DFT results

With DFT (r2SCAN), we obtain for ScPd5Si [P4/mmm] an ε2 at 3 eV excluding the intraband (Drude) term of 15 and an ε2 at 5 eV excluding the intraband (Drude) term of 8.2.
Calculations on Zr2WPt [P4/mmm] with DFT (r2SCAN) yield an ε2 at 3 eV excluding the intraband (Drude) term of 14 and an ε2 at 5 eV excluding the intraband (Drude) term of 14.
With DFT (r2SCAN), we obtain for La3CoGa3Ge2 [P-62m] an ε2 at 0.5 eV excluding the intraband (Drude) term of 14, an ε2 at 0.75 eV excluding the intraband (Drude) term of 21, an ε2 at 1 eV excluding the intraband (Drude) term of 19, an ε2 at 1.25 eV excluding the intraband (Drude) term of 22, an ε2 at 1.5 eV excluding the intraband (Drude) term of 28 and an ε2 at 2 eV excluding the intraband (Drude) term of 30.
With DFT (r2SCAN), we obtain for NbPd12Ga3 [P4/mmm] an ε2 at 3 eV excluding the intraband (Drude) term of 18 and an ε2 at 5 eV excluding the intraband (Drude) term of 6.2.